Simulation summary

Crystal, Case, Functional, Remark, "Infrared intensity (per cell, field normal to the surface) [km/mol]"
(-111) facet of monoclinic HfO2 hydroxylated to 2.3 terminal and 2.3 bridging OH sites per nm², "band of the symmetric C-H stretch of CH3 bonded to S (one mode per cell) at the reacting site after the step OH* + MeSO3H → O3SMe* + H2O, in-plane cell area of 1.3 nm²", r2SCAN+rVV10, not checked against measurements; the product may have lower forms, 0.0
(101) surface of α-cristobalite SiO2 with 4.9 Q³ silanols/nm², "band of the rock of CH3 bonded to C (mixed with the rock of CH2 bonded to C and Ru; the higher in wavenumber of 2 such; one mode per cell) at the reacting site after the step O-H* + Ru(EtCp)(dmpd) → O-Ru(dmpd)* + EtCpH (dmpd = 2,4-dimethylpentadienyl), in-plane cell area of 1.6 nm²", r2SCAN+rVV10, not checked against measurements; the product may have lower forms, 18
pristine (0001) facet of alpha-Al2O3, "band of the symmetric N-C stretch of CH3 bonded to N (mixed with the rock of CH3 bonded to N; the higher in wavenumber of 2 such; one mode per cell) at the reacting site after the step SiMe2(NMe2)2 → SiMe2(NMe2)* + NMe2*, in-plane cell area of 1.4 nm²", r2SCAN+rVV10, "not checked against measurements; other bonds also changed, which the equation doesn't show; the product may have lower forms", 51
β-Si3N4(0001) with 6.0 NH2 and 6.0 NH per nm², "band of the wag of NH2 bonded to Hf and Si (mixed with the rock of NH2 bonded to Si; the 3rd highest in wavenumber of 4 such; one mode per cell) at the reacting site after the step N-H* + HfBr4 → N-HfBr3* + HBr, 1.5 nm² cell", rev-vdW-DF2, not checked against measurements; the product may have lower forms, 52
amorphous InGaZnO4 with 6.9 OH per nm², "band of the twist of SiH2 bonded to N and O (one mode per cell) at the reacting site before the step O-SiH2(NEt2)* + H2O → O-SiH2(OH)* + HNEt2 (earlier: SiH2(NEt2)2 binds at O-H and loses NEt2 as HNEt2), 1.2 nm² cell", rev-vdW-DF2, "not checked against measurements; one small patch, and a learned potential made the glass", 0.8
adsorbate-free Si(001)-(2x1), "band of the wag of AsH2 bonded to Si (mixed with the antisymmetric Si-C stretch of CH bonded to three Si; skeletal bend at CH bonded to three Si; one mode per cell) at the reacting site after the step AsH3(g) → AsH2* + H* (at the two atoms of one dimer (bare Si and bare C)), in-plane cell area of 2.4 nm²", r2SCAN+rVV10, "not checked against measurements; the product may have lower forms; less sure, as it couples to atoms that were held", 0.2